First-principles data

Within r²SCAN, substitutional W on the Ga site near the a-SiO2/a-InGaZnO4 interface, model 2 (6.8 Å from interface 1 on the amorphous InGaZnO4 side) (remark: one site in one model; shallow levels aren't counted; includes a wider rearrangement of the stack) is found to have an only stable charge state within the gap of amorphous InGaZnO4 of 3 e.